Calculated properties

At the DFT (r2SCAN) level, Eu2MgTcO6 (C2/m) shows a magnetisation of 1.47 T and a spin polarisation at Fermi level of 100 %. According to DFT (r2SCAN), monoclinic Mg3PuZr2N6 (C2/m, monoclinic) has a magnetisation of 0.32 T. According to r2SCAN+rVV10, monoclinic Sr12As5N2 (C2/m, monoclinic) has a magnetisation of 0.052 T and a spin polarisation at Fermi level of 79 %. At the DFT (r2SCAN) level, cubic Mn3CoSi (P213, cubic) shows a magnetisation of 0.64 T and a spin polarisation at Fermi level of -27 %. According to r2SCAN+rVV10, monoclinic Tl2Cr2USe6 (C2/m, monoclinic) has a magnetisation of 0.32 T. According to r2SCAN+U, monoclinic Rb2GaPuCl6 (P21/c, monoclinic) has a magnetisation of 0.18 T. At the r2SCAN+rVV10 level, KLiSbCl6 (P-31c) shows a magnetisation of 0.047 T. At the DFT (r2SCAN) level, orthorhombic CoCr2SeS3 (Imm2, orthorhombic) shows a magnetisation of 0.28 T. According to DFT (r2SCAN), CoNiPd3 (P21/m) has a magnetisation of 0.68 T and a spin polarisation at Fermi level of -71 %. At the r2SCAN+rVV10 level, monoclinic Tl3Pu2ZrS6 (C2/m, monoclinic) shows a magnetisation of 0.42 T and a spin polarisation at Fermi level of 100 %. At the r2SCAN+rVV10 level, hexagonal Sr2Ca3As3 (P63/mcm, hexagonal) shows a magnetisation of 0.047 T and a spin polarisation at Fermi level of -4 %. According to r2SCAN+rVV10, monoclinic NpSeBr9 (P21/m, monoclinic) has a magnetisation of 0.064 T.